WSSe in P3m1 by GFN1-xTB (tight binding) → configurational energy relative to the ordered P-6m2 structure containing 30% unlike pairs 14.72 meV per atom